YbCu [Pnma], (001) surface, ending in YbCu over YbCu | DFT-r2SCAN | work function 2.93 eV
(0001) Sc10Ge6C surface [P-31m, No. 162], outermost layer a half-occupied layer of Sc, subsurface 3 Ge | DFT-r2SCAN | work function 2.80 eV
(0001) MnZr6Ge2 surface [P-62m, No. 189], outermost layer Zr3Ge2, subsurface Zr3Mn | DFT-r2SCAN | work function 3.49 eV
(001) Ti3HfN surface [Pmn2_1, No. 31], outermost layer N, subsurface HfTi3 | DFT-r2SCAN | work function 4.45 eV